Crystal  Symmetry  Theory  Result
CaZnOSe  Cmc21  r2SCAN  shortest Zn–O distance 1.92 Å; shortest Ca–O distance 2.29 Å; shortest Zn–Se distance 2.49 Å
Tl2CrBr4  I4/mmm  r²SCAN+U+rVV10  shortest Cr–Br distance 2.59 Å; shortest Tl–Br distance 3.24 Å